Simulation summary

With r²SCAN, we obtain for an O atom (bonded to 2 In and 2 Zn; 3.76 Å from the defect) at interstitial H (charge +1; as a hydroxyl; nearest metals Zn at 2.6 Å, In at 2.7 Å, In at 2.7 Å, In at 2.9 Å and Zn at 2.9 Å) in amorphous phase of In-Ga-Zn-O with 5:1:6 cation stoichiometry (remark: such values missed their lab check; a learned potential made the glass) a nuclear quadrupole coupling constant C_Q of ¹⁷O of 2.63 MHz and an EFG asymmetry parameter η of 0.81.